compound & symmetry & case & functional & remark & surface formation energy [J/m2] \\
\hline
tetragonal Rb2NiCl5(100) & I4mm, tetragonal & 10.5 Å thick layer & LDA & doubtful: it includes the strain energy of another functional's geometry & 0.21 \\